Computed values

DFT-PBEsol run on NaNiCuP2 (I-4m2) finished: resistivity ρ at 300 K = 13.5 uOhm cm